First-principles data

Formula; Method; Enthalpy of reaction at 298 K [kJ mol⁻¹]
gas-phase conversion of Al(C2H5)3 to Al(C2H5)2Cl via protonolysis by HCl with release of C2H6; PBE0-D3(BJ)//ωB97X-D3(BJ); -183.0